Computed values

Within r2SCAN, an In atom (bonded to 5 O; to 6 O without the defect; 3.59 Å from the defect) at an O vacancy holding one H (charge +1; as H on metal; the missing O was bonded to 2 Ga and 1 Zn; nearest metals Ga at 1.8 Å, Ga at 2.1 Å, Zn at 2.7 Å, In at 3.6 Å and In at 3.9 Å) in low-density amorphous InGaZnO4 (5.24 g/cm³) (remark: not checked against measurements; a learned potential made the glass; without the cell's charged background, about 0.2 eV higher per unit of positive charge; with the core hole its sign may differ) is found to have an In 1s binding energy shift in the initial-state approximation, relative to the In mean in the pristine film of -0.38 eV and an initial-state indium 1s core-electron binding energy minus that of the same atom without the defect of 0.02 eV.